DFT results

With DFT (PBE), we obtain for MgSnO2 [P42mc] an energy relative to the Imma order of 14.11 meV/atom.